Computed values

* monoclinic ordered BaGaSn0.5Ge0.5Sb3 [Pm]: optB86b-vdW (remark: doubtful: it includes the strain energy of another functional's geometry) enthalpy of mixing ΔH_mix from the P21/m end members BaGaSnSb3 and BaGaGeSb3 1.696 meV/atom